B3LYP-D3(BJ) gives HF with trifluoroacetic acid, 175 °C, 3000 Pa (remark: the pressure is the additive's, beside 1,000 Pa of HF) a helper-assisted transition-state energy on nitride of -0.45 eV and a transition state energy on oxide with the additive of 0.26 eV.